First-principles data

Q: What does PET-OMat-S (machine-learned potential) give for hexagonal AlCu in P-6m2?
A: The energy relative to the Cmcm structure is 133.0 meV/atom.

Task: estimate the optB88-vdW result for tetragonal ZnCa in P4/mmm (remark: doubtful).
Answer: energy relative to the Cmcm structure 31.72 meV/atom

Task: estimate the HSE06 result for VC in P63/mmc (started as NiAs type) (remark: doubtful: it includes the strain energy of another functional's geometry).
Answer: energy relative to the Cmcm structure -257.3 meV/atom

Task: estimate the LDA result for tetragonal FeHf3 in P4/mmm (remark: doubtful: it includes the strain energy of another functional's geometry).
Answer: energy relative to the Cmcm structure 70.39 meV/atom

Task: estimate the HSE06 result for orthorhombic NTe in Cmcm (input structure in space group P21/c) (remark: doubtful: it includes the strain energy of another functional's geometry).
Answer: energy relative to the Cmcm structure 2.78 meV/atom

Q: What does PET-OMAD-S (machine-learned potential) give for cubic HgNa in Pm-3m?
A: The energy relative to the Cmcm structure is 20.06 meV/atom.

Task: estimate the rMS-RPBEl result for NbIr2Co in P4/mmm (remark: doubtful: it includes the strain energy of another functional's geometry).
Answer: energy relative to the Cmcm structure 7.47 meV/atom

Q: What does BEEF-vdW give for LaGe in F-43m (remark: doubtful: it includes the strain energy of another functional's geometry)?
A: The energy relative to the Cmcm structure is 787.7 meV/atom.